Relaxed structures from a DFT study of Mg at the Σ3 (111)[1-10] symmetric tilt grain boundary in bcc W

They can include metastable forms and reference structures, such as a clean host or a free molecule. Learned potentials proposed many of the starting structures, and made any amorphous part.

A slab (MgW119), relaxed in r2SCAN with the first 20 atoms held:
120
Lattice="8.9633 0 0 4.4816 7.7624 0 0 0 39.32" pbc="T T F"
W 2.237 1.299 18.134
W 6.719 1.299 18.134
W 4.478 5.181 18.134
W 8.96 5.181 18.134
W 4.478 2.593 18.867
W 8.96 2.593 18.867
W 6.719 6.474 18.867
W 11.2 6.474 18.867
W 4.478 0.006 20.116
W 8.959 0.006 20.116
W 6.719 3.887 20.116
W 11.2 3.887 20.116
W 4.478 2.593 21.348
W 8.96 2.593 21.348
W 6.719 6.474 21.348
W 11.2 6.474 21.348
W 2.237 1.299 22.105
W 6.719 1.299 22.105
W 4.478 5.181 22.105
W 8.96 5.181 22.105
W 6.755 3.905 6.492
W 11.159 3.905 6.492
W 8.957 7.714 6.489
W 8.957 5.176 7.227
W 2.274 1.316 7.261
W 6.677 1.316 7.261
W 4.475 5.132 7.261
W 4.476 2.587 8.024
W 8.957 2.587 8.008
W 6.714 6.471 8.008
W 11.2 6.471 8.008
W 8.958 0.001 8.82
W 6.736 3.894 8.982
W 11.179 3.894 8.982
W 8.958 7.742 8.981
W 2.235 1.295 9.857
W 6.717 1.295 9.857
W 4.476 5.178 9.858
W 8.958 5.177 9.889
W 4.476 2.591 10.797
W 8.958 2.578 10.788
W 6.707 6.479 10.789
W 11.209 6.479 10.789
W 4.476 0.007 11.723
W 8.958 0.004 11.677
W 6.715 3.884 11.724
W 11.201 3.884 11.724
W 2.237 1.299 12.636
W 6.716 1.299 12.636
W 4.476 5.176 12.636
W 8.958 5.177 12.631
W 4.477 2.591 13.534
W 8.958 2.583 13.53
W 6.71 6.476 13.531
W 11.207 6.476 13.531
W 4.477 0 14.463
W 8.959 0.003 14.459
W 6.72 3.886 14.464
W 11.197 3.886 14.464
W 2.237 1.298 15.367
W 6.718 1.298 15.367
W 4.477 5.178 15.367
W 8.959 5.178 15.366
W 4.478 2.592 16.258
W 8.959 2.591 16.258
W 6.718 6.474 16.258
W 11.201 6.474 16.258
W 4.478 0.004 17.217
W 8.959 0.005 17.213
W 6.72 3.887 17.218
W 11.199 3.887 17.218
W 4.478 0.005 23.012
W 8.96 0.005 23.011
W 6.719 3.887 23.013
W 11.201 3.887 23.013
W 4.478 2.592 23.97
W 8.96 2.594 23.969
W 6.72 6.472 23.97
W 11.199 6.472 23.97
W 2.237 1.298 24.856
W 6.72 1.298 24.856
W 4.478 5.18 24.856
W 8.96 5.179 24.861
W 4.478 0.005 25.767
W 8.96 0.004 25.762
W 6.719 3.884 25.767
W 11.201 3.884 25.767
W 4.478 2.592 26.682
W 8.96 2.591 26.691
W 6.718 6.473 26.691
W 11.202 6.473 26.691
W 2.236 1.298 27.601
W 6.721 1.298 27.601
W 4.479 5.181 27.601
W 8.96 5.181 27.6
W 4.478 0.003 28.526
W 8.96 0.005 28.519
W 6.722 3.888 28.527
W 11.198 3.888 28.527
W 4.479 2.592 29.436
W 8.96 2.605 29.448
W 6.73 6.467 29.447
W 11.191 6.467 29.447
W 2.238 1.297 30.345
W 6.72 1.297 30.346
W 4.479 5.179 30.346
W 8.96 5.179 30.372
W 8.96 0.004 31.267
W 6.737 3.894 31.379
W 11.183 3.894 31.379
W 8.96 7.744 31.375
W 4.479 2.591 32.07
W 8.96 2.557 32.15
W 6.691 6.489 32.149
W 11.23 6.489 32.149
W 2.297 1.33 32.857
W 6.66 1.33 32.857
W 4.479 5.11 32.857
W 8.96 5.178 32.87
Mg 8.961 0.003 34.073
